According to r2SCAN, Fe8Pt4NiPd (space group No. 38) (remark: doubtful: it includes the strain energy of another functional's geometry) has an E_mix (ref. Fe4Pt2Ni and Fe4Pt2Pd, both I4mm) of 16.07 meV atom⁻¹.